Computed values

formula	symmetry	system	method	remark	result
low-cristobalite SiO2(101) (single-silanol coverage: 4.9 nm⁻²)	-	gain peak (mostly the O-H stretch of OH bonded to Ru) in the infrared difference spectrum (after less before, reacting groups only, field normal to the surface, 20 cm-1 line width) of the step O-Ru(C5H5)(CO)2* + H2O → O-Ru(OH)(CO)2* + CpH (earlier: RuCpEt(CO)2 binds at O-H and loses Et as C2H6), 1.6 nm² cell	r²SCAN+rVV10	such values missed their lab check in r2SCAN+rVV10; the product may have lower forms	ν̃_harm 3807 cm⁻¹
hydroxyl-terminated monoclinic HfO2(-111) with 2.3 terminal and 2.3 bridged OH per nm²	-	band of the O-H stretch of OH bonded to Hf (one mode per cell) at the reacting site before the step O-H* + TiCl4 → O-TiCl3* + HCl, 1.3 nm² cell	r²SCAN+rVV10	such values missed their lab check in r2SCAN+rVV10	ν̃_harm 3809 cm⁻¹; 0→1 transition wavenumber (Morse oscillator estimate) 3623 cm⁻¹; harmonic frequency of the deuterated isotopologue (D replacing H) 2772 cm⁻¹
Ru(0001) with 0.25 ML of O in hcp hollows, (2×2)	-	band of the skeletal bend at N bonded to two C, Ru and Ti (mixed with the Ti-N stretch of N bonded to two C, Ru and Ti; the higher in wavenumber of 2 such; one mode per cell) at the reacting site after the step Ti(NMe2)4 → Ti(NMe2)3* + NMe2*, 1.0 nm² cell	r²SCAN+rVV10	such values missed their lab check in r2SCAN+rVV10; the product may have lower forms	ν̃_harm 506 cm⁻¹; harmonic frequency of the deuterated isotopologue (D replacing H) 457 cm⁻¹
H–Si(100)(2×1) with one Si–H bond per dimer atom	-	band of the C-C stretch of CH3 bonded to C (mixed with the N-C stretch of CH2 bonded to C and N; Si-N stretch of N bonded to two C and Si; the lower in wavenumber of 2 such; one mode per cell) at the reacting site after the step Si-H* + Hf(NEtMe)4 → Si-NEtMe* + HfH(NEtMe)3, 1.2 nm² cell	rev-vdW-DF2	the product may have lower forms	ν̃_harm 892 cm⁻¹
β-Si3N4(0001) with 6.0 NH2 and 6.0 NH per nm²	-	band of the symmetric N-H stretch of NH2 bonded to Hf (one mode per cell) at the reacting site before the step N-Hf(NH2)(NMe2)2* + NH3 → N-Hf(NH2)2(NMe2)* + HNMe2 (earlier: Hf(NMe2)4 binds at N-H and loses NMe2 as HNMe2, then NH3 replaces the grafted group's NMe2 with NH2, releasing HNMe2), 1.5 nm² cell	DFT-PBEsol	such values missed their lab check in r2SCAN+rVV10	ν̃_harm 3393 cm⁻¹
a-InGaZnO4 surface at a coverage of 6.9 OH/nm²	-	band of the antisymmetric Sn-C stretch of CH3 bonded to Sn (2 modes per cell) at the reacting site before the step O-SnMe3* + H2O → O-SnMe2(OH)* + CH4 (earlier: SnMe4 binds at O-H and loses Me as CH4), 1.2 nm² cell	DFT-PBEsol	such values missed their lab check in r2SCAN+rVV10; one small patch, and a learned potential made the glass	harmonic band position averaged over modes with intensities as weights 530 cm⁻¹
α-Al2O3(0001) (hydroxylated, bridging OH: 15.3 nm⁻²)	-	band of the antisymmetric Al-O stretch of O bonded to two Al and Hf (mixed with the skeletal bend at Al bonded to six O; antisymmetric Al-O stretch of OH bonded to two Al; one mode per cell) at the reacting site after the step O-H* + Hf(OMe)4 → O-Hf(OMe)3* + MeOH, 1.4 nm² cell	r²SCAN+rVV10	such values missed their lab check in r2SCAN+rVV10; the product may have lower forms; less sure, as it couples to atoms that were held	ν̃_harm 636 cm⁻¹; harmonic frequency of the deuterated isotopologue (D replacing H) 626 cm⁻¹
3C-SiC	F-43m, cubic	B_Si-B_C pair, 3C polytype, charge -1, C3v symmetry, local vibrational mode: the highest of 2, mostly of atoms other than the defect's B and B, in a phonon gap	RPBE at r²SCAN's lattice	its lab check passed, but had no case like this	ν_harm 719 cm⁻¹
ZB GaAs	-	Si_Ga-Be_Ga pair, charge 0, Cs symmetry, local vibrational mode: the 3rd highest of 6	HSE06 at r²SCAN's lattice	-	harmonic vibrational frequency (64-site supercell, single k-point) 436 cm⁻¹
monoclinic ZrO2	P21/c, monoclinic	N_O-Ga_Zr pair, charge +3, at a 3-fold site of O, C1 symmetry, local vibrational mode: the highest of 2, mainly a stretch of O-N	DFT-r2SCAN	its lab check passed, but had no case like this	ν_harm 1245 cm⁻¹; harmonic wavenumber after ¹⁴N → ¹⁵N isotopic substitution at the defect N atom 1222 cm⁻¹; ω_harm (¹⁶O→¹⁸O, one O at 1.30 Å from defect N) 1218 cm⁻¹
clean Mo(110)	-	band of the symmetric C-H stretch of CH3 bonded to In (one mode per cell) at the reacting site after the step InMe3 → InMe2* + Me*, 1.1 nm² cell	r²SCAN+rVV10	such values missed their lab check in r2SCAN+rVV10; the product may have lower forms	ν̃_harm 3027 cm⁻¹; 0→1 transition wavenumber (Morse oscillator estimate) 2898 cm⁻¹; harmonic frequency of the deuterated isotopologue (D replacing H) 2167 cm⁻¹
clean Pt(111)	-	band of the Ru-O stretch of O bonded to Ru (one mode per cell) at the reacting site after the step RuO4 → RuO3* + O*, 1.1 nm² cell	DFT-PBEsol	such values missed their lab check in r2SCAN+rVV10; the product may have lower forms	ν̃_harm 947 cm⁻¹